Computed values

Task: estimate the DFT (r2SCAN) result for an O atom (bonded to 1 In, 1 Ga and 1 Zn; 3.22 Å from the defect) at an O vacancy holding one H (charge +1; as H on metal; the missing O was bonded to 2 In and 1 Ga; nearest metals In at 2.1 Å, In at 2.2 Å, Ga at 2.9 Å, Zn at 3.8 Å and Zn at 4.1 Å) in reduced-density amorphous InGaZnO₄ (ρ = 5.53 g cm⁻³) (remark: not checked against measurements; a learned potential made the glass; without the cell's charged background, about 0.2 eV higher per unit of positive charge; with the core hole its sign may differ).
Answer: initial-state oxygen 1s core-electron binding energy minus its mean value in the film without defects -0.17 eV and change in the atom's initial-state O 1s binding energy on introducing the defect 0.01 eV